The (11-20) surface of ordered Mg2IrGe0.5Si0.5 (P-6m2, hexagonal) (film thickness 6.3 Å) was studied in DFT-r2SCAN (remark: doubtful), where its density of states within about 0.2 eV of the Fermi level equals 0.476 states/eV per atom.
Neutral Pd_Ga in Ga2AgPd2Sc (P-3m1, trigonal) (supercell of 36 atoms) was studied in r²SCAN+SOC, where its density of states within about 0.4 eV of the Fermi level equals 0.411 states/eV per atom.
Neutral V_C (site 4 of 5) in Ta4Zr2C5Si (Pm, monoclinic) (supercell of 24 atoms) was studied in DFT-HSE06, where its density of states within about 0.4 eV of the Fermi level equals 0.261 states/eV per atom.
NiIr3Fe4 (C2/m, monoclinic) was studied in DFT-PBEsol (remark: not the ground state), where its lattice constant a equals 5.200 Å, its lattice constant b equals 5.198 Å and its lattice constant c equals 7.631 Å.
The (100) surface of CrAs2 (chromium diarsenide) (C2/m, monoclinic) (film thickness 11.5 Å) was studied in DFT-r2SCAN, where its density of states within about 0.2 eV of the Fermi level equals 0.527 states/eV per atom, its spin polarisation near the Fermi level equals 10.52 % and its largest spin moment on one atom equals 2.605 μB.
Within r²SCAN+SOC, La3Sr3Si4 (C2, monoclinic) is found to have a density of states within about 0.4 eV of the Fermi level of 0.593 states/eV per atom.
NbTa3C5 (Cm, monoclinic) was studied in DFT-r2SCAN, where its formation energy equals -0.2 eV per atom.
Y2SSeH2 (P-3m1, trigonal) was studied in DFT-r2SCAN, where its volume equals 16 Å³ per atom.